Simulation summary

Formula  Space group  Theory  Resistivity from phonons at 300 K (in the basal plane) [μΩ cm]  Resistivity from phonons at 300 K (along c) [μΩ cm]  Electron-phonon coupling constant λ  Electrons' mean free path at 300 K [nm]
HfZrCu  P4/nmm  r2SCAN  28.62  46.00  0.348  6.563